According to HSE06 on r2SCAN+rVV10 geometries, non-polar orthorhombic (Pbcn) HfO$_2$ with uncompensated vacancies on 3.12% of the O sites (Hf$_{32}$O$_{62}$ supercell in its lowest-energy orientation, clamped to the +2% biaxially strained (111) plane of the polar phase) (remark: not checked against measurements) has a calculated band-gap energy (counting any defect levels) of 2.01 eV.
According to rev-vdW-DF2, an ordered monolayer of the carboxylic acid C13H26O2 (R-COOH → RCOO* + H*, R = dodecyl, H* on a surface anion) on bare Ga$_2$O$_3$(010) in its β phase (molecules packed at 4.37 per nm², 3 to a cell) (remark: not checked against measurements; the uncoated surface has a lower, rebuilt form) has a grafting energy per molecule from the vapour onto the ungrafted surface (favourable when negative) of -3.29 eV and a SAM formation energy per area vs the unfunctionalized surface and gas-phase precursor (favorable when negative) of -14.4 eV/nm².
At the transition-state theory on RPBE level, an isolated W adatom on Al(111) with 0.25 ML of W substituted into the surface layer (remark: not checked against measurements; the adatom is partly embedded, or the surface buckles under it; the added element's arrangement is assumed; the prefactor is assumed, and may be tenfold off) shows a Γ$_{ex}$ per path for adatom exchange with a surface atom at 25 °C of 12000 s⁻¹, a Γ$_{ex}$ per path for adatom exchange with a surface atom at 100 °C of 830000 s⁻¹, a Γ$_{ex}$ per path for adatom exchange with a surface atom at 250 °C of 1.2e+08 s⁻¹ and a Γ$_{ex}$ per path for adatom exchange with a surface atom at 400 °C of 1.9e+09 s⁻¹.
According to hybrid DFT (HSE06), O_i point defect near the interface of a-Al$_2$O$_3$ on a-SiO$_2$ (4.7 Å deep in amorphous Al$_2$O$_3$ measured from interface 1, +1 state with 2 Al and 1 O neighbours, -2 state with 3 Al neighbours, E$_F$ = E$_{VBM}$ of a-Al$_2$O$_3$, relative to free O$_2$ molecules) (remark: one site in one model; includes a wider rearrangement of the stack; its depth differs with its charge; not checked against measurements) has a formation energy, charge state +1 of 0.46 eV.
According to hybrid DFT (HSE06), Mn on Hf's site in HfZrO4 [P21] (an ordered alloy) (remark: this method missed its lab check on levels) has a zero-phonon line for electron capture in charge state -1 of 3.01 eV, a Franck–Condon shift for electron capture at charge -1 of 1.53 eV, an average phonon energy for electron capture in charge state -1 of 68 meV, a lower bound on the Huang–Rhys factor S for electron capture in charge state -1 of 22.5, a classical barrier for nonradiative electron capture in the -1 charge state of 0.36 eV and an emission maximum assuming radiative electron capture by a center of charge -1 of 1.48 eV.
At the transition-state theory on rev-vdW-DF2//r2SCAN+rVV10 level, the ligand transfer F* + AlCl(CH3)2 → CH3* + AlFCl(CH3), which hands CH3 to a top La atom (originally bonded to 9 F; already with 2 CH3 in place of as many F) on LaF$_3$(0001) surface (1.33 nm² surface cell) (remark: r2SCAN+rVV10 missed its lab check on barriers; a higher saddle may lie on the way; the products lie above the transition state) shows a log10 of the rate per vacant site in s⁻¹ for barrier crossing from the gas phase, 1 Torr and 350 °C of -5.2, a log10 of the rate coefficient in s⁻¹ for crossing the activation barrier from the adsorbed state, 150 °C of -11.8, a log10 of the rate coefficient in s⁻¹ for crossing the activation barrier from the adsorbed state, 250 °C of -7.2 and a log10 of the rate coefficient in s⁻¹ for crossing the activation barrier from the adsorbed state, 350 °C of -4.0.
At the optB86b-vdW on r2SCAN geometries level, Cd impurity in Mo$_3$Al [Pm-3n] (chemical potentials bounded by the elemental phases or spontaneous vacancy formation, competing compounds not considered) (remark: the same calculation in r2SCAN missed its lab check; this route is in doubt) shows a Mo-rich equilibrium activation enthalpy of diffusion via V_Mo, with its most stable site as the zero of energy of 6.75 eV and a Q (V_Mo mechanism, equilibrium, Al-rich, from the most stable site) of 5.23 eV.
According to PBE0-D3(BJ) on r2SCAN+rVV10 geometries, the reaction Si-O + NH3 → Si-NH2 + H-O of one molecule with one Si-O bond in SiO$_2$ in a low-density amorphous state (on average for 3 bonds taken as representative) (remark: barely checked against measurements; the glass is a bond-switching model; probably about 0.2 eV too low, to judge by coupled cluster on molecules) has an E$_{TS}$ (vs. free gas + empty glass) of 1.74 eV.
At the harmonic transition-state theory on rev-vdW-DF2 level, the bond-breaking step MoCl$_5$* → MoCl$_4$* + Cl* on aluminum-precovered molybdenum (321), 5.4 Al nm⁻² (surface cell area 1.11 nm²) (remark: this method missed its lab check on clean surfaces' barriers; it may split as it lands; may be too fast, as any rise to the separated fragments isn't counted) shows a log10 of the forward rate coefficient in s⁻¹ at 200 °C of 11.1, a log10 of the forward rate coefficient in s⁻¹ at 300 °C of 11.4 and a log10 of the forward rate coefficient in s⁻¹ at 400 °C of 11.5.
According to RPBE//rev-vdW-DF2, CH$_3$CH$_2$OH* → CH$_2$CH$_2$OH* + H* on Ru(0001) already carrying 2.9 × 10¹⁴ CH$_2$CHCH$_2$/cm² (surface cell area 1.02 nm²) (remark: it binds differently on the clean surface) has a ΔΔE_TS (covered − clean, each vs. gas phase) of 0.82 eV.
According to RPBE on r2SCAN geometries, vacancy-mediated migration of antimony in rhenium (Re) [P6$_3$/mmc] (substitutional on the Re site, paired with V_Re) (remark: the same calculation in r2SCAN missed its lab check on differences between solutes) has a Q with thermal equilibrium vacancies of 4.46 eV and an activation energy for diffusion with a frozen-in vacancy concentration of 1.33 eV.
According to RPBE//rev-vdW-DF2, the splitting of H$_2$* into 2 H* on Al$_3$Sc(111) terminated by both Al and Sc, with CH$_3$ precoverage of 8.6 per nm² (surface cell area 1.16 nm²) has an activation energy from the adsorbed reactant of 0.78 eV, a reverse barrier height, E$_b$,rev, from products at infinite separation on the surface of 1.37 eV and an apparent activation barrier, referenced to the gas-phase reactant of 0.80 eV.
At the r2SCAN molecular dynamics level, the recoil ejection of Br from the surface of amorphous HfO$_2$ with 6.7 OH per nm², then with OH replaced by Br at 0.8 per nm² (1.19 nm² slab at 0 K, outermost Br with 1 bond to substrate Hf, launched at 5.808 eV along the outward normal, single run) (remark: a learned potential made the glass) shows a PE gain (t = 14.8 fs) of 0.51 eV, a PE gain (t = 28.3 fs) of 1.18 eV, a PE gain (t = 44.8 fs) of 1.91 eV, a PE gain (t = 61.3 fs) of 2.48 eV and a PE gain (t = 79.3 fs) of 2.95 eV.
According to harmonic transition-state theory on r2SCAN+rVV10//rev-vdW-DF2, the reaction ZrBr4* + SiH3* → ZrBr3* + SiH3Br* on Si-terminated ZrSi2(021) (axes c < a < b) (remark: the same calculation in rev-vdW-DF2 missed its lab check on barriers; the saddle is only one stage's, and another may be higher; a lower path, on which other bonds change too, may exist; the barrier may be too low, as DFT didn't follow the whole path; DFT didn't follow the whole path) has a log10 of the forward reaction rate per site in s⁻¹ at unit coverages and 200 °C of -4.6, a log10 of the forward reaction rate per site in s⁻¹ at unit coverages and 300 °C of -1.5, a log10 of the forward reaction rate per site in s⁻¹ at unit coverages and 400 °C of 0.7 and a base-10 logarithm of the per-site reverse rate constant in s⁻¹ at 300 °C and unit coverages of 5.7.
At the DFT (LDA) level, a bilayer of MoSiGeN4 (N-Si-N-Mo-N-Ge-N from the bottom) on MoSiGeN4 (N-Ge-N-Mo-N-Si-N from the bottom) in AbBcBbA AcCbCcA stacking (anion positions in capital letters, lowest atomic plane first) (remark: not checked against measurements) shows an energy of this stacking minus that of AbBcBbA BaAcAaB stacking of 73.37 meV per unit cell and a perpendicular distance between facing atomic planes of neighbouring layers of 3.637 Å.
At the binary-encounter-Bethe (BEB) theory on G0W0 levels//ωB97X-D3(BJ) level, gaseous Sn(CH2tBu)Cl3 (name: trichloro(neopentyl)tin) (remark: not checked against measurements) shows a 100 eV total electron ionisation (EI) cross-section of 26.6 Å², a 200 eV total electron ionisation (EI) cross-section of 20.6 Å², a 500 eV total electron ionisation (EI) cross-section of 11.8 Å² and a 1000 eV total electron ionisation (EI) cross-section of 7.07 Å².